Calculations on the reaction O-Mo(NtBu)2(NMe2)* + H → O-Mo(NtBu)2(NMeCH2)* + H2 (hydrogen abstraction by a radical; following O-H* + Mo(NtBu)2(NMe2)2 → O-Mo(NtBu)2(NMe2)* + HNMe2; the grafted Mo is bonded to one O of the surface) on silanol-terminated SiO2(101) in the α-cristobalite structure, α_OH = 4.9 OH/nm² (single silanols only) (in-plane supercell area 1.63 nm²) with ωB97M-V//r2SCAN+rVV10 (remark: not checked against measurements; no saddle was found) yield an overall barrier (largest rise from any state to a later one, desorption included) of 0.15 eV.
Calculations on the ligand transfer Cl* + H(Me2amd) → Me2amd* + HCl (Me2amd = N,N'-dimethylacetamidinate), which hands Me2amd to a top Cu atom (originally bonded to 4 Cl) on CuCl2(001) (1.67 nm² cell) with RPBE//r2SCAN+rVV10 (remark: r2SCAN+rVV10 missed its lab check on barriers; a higher saddle may lie on the way; a lower magnetic state may exist; a lower path may exist; a surface atom is also pulled from its site; its electronic state is in doubt; the product has a lower form; the saddle may be that of another motion) yield an overall barrier (largest rise from any state to a later one, desorption included) of 1.45 eV.
With HSE06-D3(BJ)//r2SCAN+rVV10, we obtain for the etch step *Hf + *OH + HF(g) + H2O(g) → *Hf-F + H2O(g) + H2O(g) (HF turning OH into H2O, with H2O as the proton's relay) on hydroxylated monoclinic HfO2(-111) with terminal OH, bridging OH and H2O densities of 2.3, 2.3 and 2.3 nm⁻², respectively (1.31 nm² slab cell) (remark: not checked against measurements; a better way to the gas may need less; no saddle was found; the barrier from the intact adsorbed state is unknown) an overall barrier (largest rise from any state to a later one, desorption included) of 1.82 eV.
With rev-vdW-DF2//r2SCAN+rVV10, we obtain for the reaction N-H* + GaMe3 → N-GaMe2* + CH4 (first ligand exchange) on (10-10) surface of AlN with one NH2 group on each outermost aluminum atom and one hydrogen atom on each outermost nitrogen atom (A_cell = 0.93 nm²) (remark: r2SCAN+rVV10 missed its lab check on barriers; includes a rearrangement after desorption) an overall barrier (largest rise from any state to a later one, desorption included) of 1.34 eV.